manganese gallium sulfide Mn2Ga2S5 (space group P-3m1) / r2SCAN+rVV10 (remark: not the ground state) / E_form: -1.01 eV per atom